Computed values

amorphous SiO2 with 1.4 free OH per nm², etch step (*O)3Si(OH) + HF(g) + H2O(g) → (*O)2SiF(OH) + *OH + H2O(g) (HF breaking the Si-O back bond, with H2O as the proton's relay), at the Si that starts bonded to O at 1.62, O at 1.63, O at 1.65 and O at 1.66 Å, whose 1.66 Å bond breaks, 1.45 nm² cell
functional: r2SCAN+rVV10
remark: one patch of a glass that a learned potential made; one site of one small amorphous model; the surface is metastable, as it has a lower form
zero-point correction to the transition-state energy (relative to the separated reactants): 0.18 eV

ZnInGaO4 (space group R3m), La on Ga's site, ordered model, neutral
functional: r2SCAN + T-matrix
remark: not checked against measurements; the real, disordered material conducts heat much less well
resonant phonon-scattering frequency: 1.9 THz

an isolated pair of neutral Ca and La atoms, lowest electronic state found, head-on collision, by centre-of-mass energy
functional: scalar-relativistic r2SCAN
remark: not checked against measurements
distance of closest approach (at 300 eV): 0.866 Å
distance of closest approach (at 1000 eV): 0.607 Å
distance of closest approach (at 3000 eV): 0.4224 Å

amorphous phase of In-Ga-Zn-O with 5:1:3 cation stoichiometry, O atom (bonded to 2 In and 2 Zn; 3.40 Å from the defect) at an O vacancy (charge +2; the missing O was bonded to 2 In, 1 Ga and 1 Zn; nearest metals In at 2.3 Å, In at 2.3 Å, Zn at 2.5 Å, Ga at 2.9 Å and In at 3.3 Å)
functional: r2SCAN meta-GGA
remark: not checked against measurements; a learned potential made the glass; the structure isn't a minimum in HSE06; includes a lasting rearrangement of the glass; without the cell's charged background, about 0.2 eV higher per unit of positive charge; with the core hole its sign may differ
initial-state O 1s binding-energy shift (relative to its element's mean in the defect-free film): -0.29 eV
initial-state O 1s binding-energy shift (relative to the same atom without the defect): 0.11 eV

free-standing (110) slab of tetragonal (P42/nmc) HfO2 with 2 cation layers, indexed on a 3.6 × 3.6 × 5.2 Å cell, with 2 × (O replaced by 2 F) on each face per 26 Å² cell
functional: r2SCAN+rVV10
remark: not checked against measurements; the film left that phase as it relaxed, and what it became depends on the search
spacing between cation layers 1 and 2 (counted from the surface, mean of both faces): 2.809 Å

La on Hf's site in a stack of monoclinic HfO2(001) between TiN(111) electrodes, 2.7 Å from the electrode's outer plane at interface 1, at a site bonded to 6 O, 6.3×10¹³ per cm²
functional: DFT (PBEsol)
remark: one site in one model; the oxide holds a little charge at the Fermi level; only its sign was checked against measurements
shift of the electron barrier (positive if the effective work function rises): 0.19 eV

interstitial C at the coincidence interface of tetragonal MoSi2(110) with N-terminated wurtzite AlN(000-1), one solute atom per 0.71 nm², matched at 4:9 surface cells, rotated by 0.1°, AlN strained by -2.8% and -3.1%
functional: DFT (PBEsol)
remark: the same calculation in r2SCAN missed its lab check; an idealized interface, with no sites tried inside the AlN; the fracture surfaces are metastable; the conductor would break within itself first
Rice-Wang change in the work of separation per solute atom (negative if embrittling) (solute on the MoSi2 fracture surface): -1.43 eV

aqueous [MnCl3(H2O)2]⁻, trigonal bipyramidal, sextet
functional: B3LYP-D4/C-PCM with no outer waters
highest harmonic wavenumber: 3819 cm-1

gas-phase dissociative ionization e⁻ + BCl2(OiPr) → BCl2⁺ + OiPr + 2 e⁻
functional: ωB97M-V//ωB97X-D3(BJ)
remark: not checked against measurements
thermochemical threshold energy at 0 K: 13.16 eV

gas-phase reaction MoOF4 + SiH(NH2)3 → MoH(O)F3 + SiF(NH2)3, second reactant: a molecular model of a hydride on nitride; surface modeled: silicon nitride
functional: ωB97M-V//ωB97X-D3(BJ)
remark: another of the model's groups binds in the highest saddle, which may lie too low
Eckart tunneling factor at the highest transition state (100 °C): 1
Eckart tunneling factor at the highest transition state (200 °C): 1
Eckart tunneling factor at the highest transition state (300 °C): 1
Eckart tunneling factor at the highest transition state (400 °C): 1

amorphous phase of In-Ga-Zn-O with 3:1:2 cation stoichiometry, 12 O atoms (those within 4 Å of the defect) at an O vacancy (charge 0; the missing O was bonded to 1 In, 1 Ga and 2 Zn; nearest metals Ga at 1.7 Å, In at 1.9 Å, Zn at 2.4 Å, Zn at 2.9 Å and Zn at 2.9 Å)
functional: r2SCAN meta-GGA
remark: not checked against measurements; a learned potential made the glass; includes a lasting rearrangement of the glass
mean initial-state O 1s binding-energy shift (relative to the same atoms without the defect): 0.08 eV

clean ruthenium (0001) surface, reaction Ru(tmm)(CO)3 → C7H5O3Ru* + H* (by C-H scission; Ru(tmm)(CO)3 = tricarbonyl(trimethylenemethane)ruthenium) at a full inhibitor layer of HCOOH (bound by HCOOH → CHO2* + ½ H2; 7.6 per nm²), less one molecule per cell,, 1.57 nm² cell
functional: optB88-vdW//r2SCAN+rVV10
remark: not checked against measurements; an unconfirmed saddle; the inhibitors move aside, over an unknown barrier
transition-state energy (relative to the separated reactants): 1.12 eV
activation barrier (from the adsorbed state): 1.90 eV
shift of the transition-state energy by the inhibitor (inhibited less uninhibited surface, each at its best site): 3.85 eV

amorphous phase of In-Ga-Zn-O with 4:2:3 cation stoichiometry, O atom (of a hydroxyl; neighbours Ga at 1.93 Å (which has 4 O), In at 2.28 Å (6 O); H at 1.010 Å; 1.01 Å from the defect) at interstitial H (charge +1; as a hydroxyl; nearest metals Ga at 2.4 Å, In at 2.7 Å, Ga at 2.8 Å, In at 2.8 Å and In at 2.8 Å), 1 eV broadening, energy scale calibrated to ZnO's measured peak
functional: r2SCAN with a full core hole
remark: such values missed their lab check; a learned potential made the glass
onset of the O K-edge absorption (where the cross-section reaches 0.25 Mb): 533.24 eV
centroid of the O K-edge absorption (over 528 to 548 eV): 539.25 eV
peak energy of the O K-edge absorption (1st of 2 peaks): 534.7 eV
peak energy of the O K-edge absorption (2nd of 2 peaks): 539.2 eV

O-site vacancy in amorphous quaternary In–Ga–Zn–O, In:Ga:Zn = 1:3:2, 168-atom sample no. 4
functional: HSE06 (relaxed in HSE06) + transition-state theory with r2SCAN prefactors
remark: a learned potential made the glass; not checked against measurements; corrected for the glass's own relaxation
log10 of the defect's diffusivity in cm²/s (charge +2, at 100 °C): -21.4
log10 of the defect's diffusivity in cm²/s (charge +2, at 200 °C): -17.0
log10 of the defect's diffusivity in cm²/s (charge +2, at 300 °C): -14.2
log10 of the defect's diffusivity in cm²/s (charge +2, at 400 °C): -12.3

clean GaN(0001)-2×2 with Ga adatoms, reaction Al(CH3)3(g) → Al(CH3)2* + CH3* (dissociative adsorption; Al(CH3)2 goes to the Ga rest atom and CH3 to the Ga adatom) at an adatom and the nearest rest atom (bare Ga and bare Ga), 1.05 nm² cell
functional: ωB97M-V//r2SCAN+rVV10
remark: r2SCAN+rVV10 missed its lab check on barriers; a higher saddle may lie on the way; the saddle covers only a later part of the step
activation barrier (from the start of the path): 0.01 eV
transition-state energy (relative to the separated reactants): -1.88 eV
reverse barrier: 0.19 eV
overall barrier (largest rise from any state to a later one): 0.01 eV

a-SiCN:H (21 at.% H, Si46N32C26H28), reaction Si-N + NH3 → Si-NH2 + H-N of one molecule with one Si-N bond, at one 1.73 Å bond picked as typical, with the attacked Si bonded to 1 H, 2 N and 1 C, and the leaving N to 3 Si at angles of 123° and 126° to the bond
functional: transition-state theory on r2SCAN+rVV10
remark: not checked against measurements; the glass is a bond-switching model; other bonds change too; this glass's gap and easiest reactions may be those of defects; the attacked bond doesn't fully break; no tunnelling or back reaction
log10 of the rate per bond in s⁻¹ (in equilibrium with the gas at 1 bar, 400 °C): -16.6
log10 of the rate per bond in s⁻¹ (in equilibrium with the gas at 1 bar, 900 °C): -7.5

gaseous SiCl2(PMe3)⁻, doublet, anion of: dichloro(trimethylphosphine)silicon
functional: ωB97X-D3(BJ)
zero-point energy: 3.194 eV

clean tungsten (110) surface, HfCl4 adsorbed on a full inhibitor layer of benzenethiol (bound by PhSH → C6H5* + S* + ½ H2; 2.0 per nm²), 1.48 nm² cell
functional: transition-state theory on r2SCAN+rVV10
remark: not checked against measurements; with estimated vibrations
Arrhenius activation energy of molecular desorption (250 °C): 1.25 eV
log10 of the prefactor of molecular desorption in s⁻¹ (250 °C): 18.3
log10 of the rate constant of molecular desorption in s⁻¹ (150 °C): 3.4
log10 of the rate constant of molecular desorption in s⁻¹ (250 °C): 6.2
log10 of the rate constant of molecular desorption in s⁻¹ (350 °C): 8.2

cubic ruthenium aluminide (space group #221), slip on (110) with slip vector [001]
functional: RPBE on r2SCAN geometries
remark: not checked against measurements
unstable stacking fault energy (relaxed only along the normal): 1058 mJ/m²

interstitial H atom in the vicinity of the a-Al2O3/a-In3GaZn2O8 interface, 0.5 Å into the amorphous Al2O3 from interface 2, bonded to 1 O at charge +1, bonded to 1 In + 1 Zn at charge -1
functional: r2SCAN meta-GGA
remark: one site in one model; a metastable level in HSE06; the same calculation in HSE06 missed its lab check
transition level above valence band of amorphous In3GaZn2O8 (0/-1): 0.43 eV

the aqueous cleavage of the Si-H bond of SiH(GeH3)F-H (a cluster model of SiGe) by F⁻, 3 further explicit waters, etchant at 1 mol/L, associative path
functional: ωB97M-V/SMD//B3LYP-D4
remark: this method missed its lab check
electronic energy of the reactant complex relative to the separated reactants: -19.7 kJ/mol
electronic energy of the intermediate relative to the separated reactants (adduct): -68.3 kJ/mol
electronic energy of the second transition state relative to the separated reactants (Si-O forms, Si-H breaks and 2 H transfers): 41.9 kJ/mol
electronic energy of the product complex relative to the separated reactants: -129.0 kJ/mol

dissociation step *CH2NH → *CH2 + *NH on the (111) facet of Mo
functional: r2SCAN+rVV10//rev-vdW-DF2
remark: the same calculation in rev-vdW-DF2 missed its lab check
activation barrier from the adsorbed reactant: 0.93 eV
energy of the transition state relative to the gas-phase reactant: -1.68 eV

CO adsorbed on 4H-SiC(0001), with one OH on each top Si atom, coverage 1.02 per nm², intact
functional: HSE06-D3//r2SCAN+rVV10
remark: not checked against measurements; an idealized termination
adsorption energy (negative if bound): -0.15 eV

the gas-phase dissociative electron attachment e⁻ + InMe(nBu) → InMe⁻ + nBu
functional: r2SCAN-D4//ωB97X-D3(BJ)
remark: not checked against measurements
thermochemical threshold energy at 0 K: 0.59 eV

gaseous IrCl(CO)⁺, cation of: carbonylchloroiridium
functional: ωB97M-V//ωB97X-D3(BJ)
ground-state spin multiplicity: 2

vanadium on Mo's site beside an adatom of H in free-standing monolayer 2H-MoTe2
functional: rev-vdW-DF2
most stable charge with Fermi level in mid gap: 0.00 e

bixbyite In2O3 (space group Ia-3), Mg on In's site, charge +1, spin 1, on the In site with 6 O at a mean 2.19 Å, about C1 symmetry, nucleus: In with 6 O at 2.12 to 2.32 Å, 4.28 Å from the atom with the most spin
functional: r2SCAN on HSE06 geometries
remark: a lower, rearranged state exists
quadrupole coupling eQVzz/h of ¹¹⁵In: -111 MHz
net spin on the atom (in its Voronoi cell): 0.000 electrons

gas-phase dissociative ionization e⁻ + SnMe(SiH3) → Sn(SiH3)⁺ + CH3 + 2 e⁻
functional: PBE0-D3(BJ)//ωB97X-D3(BJ)
remark: not checked against measurements
thermochemical threshold energy at 0 K: 9.39 eV

adlayer of vtms on Al-terminated θ-CuAl2(001), 1.46 nm² cell, vtms: vinyltrimethylsilane, SiC5H12
functional: rev-vdW-DF2
remark: a forced packing, past saturation
work function (4.8 per nm²): 3.74 eV

*CHOH decomposition to *CH + *OH over the Ni/Si-terminated (010) facet of NiSi (lattice constants b < a < c)
functional: r2SCAN+rVV10//rev-vdW-DF2
remark: the same calculation in rev-vdW-DF2 missed its lab check
activation barrier from the adsorbed reactant: 0.31 eV

amorphous Ga-Zn oxide (Ga:Zn = 1:1), Zn atom (neighbours O at 1.91 and 1.92 Å; nearest metal Ga at 2.66 Å; 2.25 Å from the defect) with the most spin in its sphere at an O vacancy holding one H (charge 0; as H on metal; the missing O was bonded to 2 Ga and 2 Zn; nearest metals Zn at 1.9 Å, Ga at 2.1 Å, Ga at 2.1 Å, Zn at 2.3 Å and Zn at 3.2 Å)
functional: HSE06 on r2SCAN geometries
remark: not checked against measurements; a learned potential made the glass; the isotropic part lacks core polarization; this form is never the stable one in HSE06
isotropic ⁶⁷Zn hyperfine coupling: 436 MHz
principal ⁶⁷Zn hyperfine value (smallest in size): 422 MHz
principal ⁶⁷Zn hyperfine value (middle in size): 426 MHz
principal ⁶⁷Zn hyperfine value (largest in size): 460 MHz

(0001)-oriented hexagonal La2O3 with a hydroxyl-terminated surface carrying 10.0 OH sites per nm², inhibitor layer of aniline (bound by aniline + OH* → C6H6N* + H2O), 1.20 nm² cell
functional: optB88-vdW//r2SCAN+rVV10
remark: r2SCAN+rVV10 missed its lab check on layers' densities and losses; sensitive to the site; the slab has a lower form
reaction energy per added molecule (from 0 to 0.8 per nm²): 0.14 eV
reaction energy per added molecule (from 0.8 to 1.7 per nm²): 0.31 eV
reaction energy per added molecule (from 1.7 to 2.5 per nm²): 0.21 eV